## Pt$_3$TeSe$_5$ [No. 146], two-dimensional (2D) nanosheet, 2-layer slab
r2SCAN+rVV10 results
remark: doubtful
valence band maximum below the vacuum level: 5.36 eV